- 3C-silicon carbide in F$\bar{4}$3m, gallium incorporated on the silicon sublattice, N↑ − N↓ equivalent to 1 μB at q = 0 and 0 μB at q = -1: DD-r2SCAN + one-dimensional multiphonon theory with HSE06 coupling (remark: from an extrapolated curve; near or past the s-wave limit, so it only shows fast capture; such values missed their lab check badly, and real capture can be far faster) hole capture cross-section σ$_p$ at 300 K via direct multiphonon emission, defect charge q = -1 before capture 4.5e-13 cm²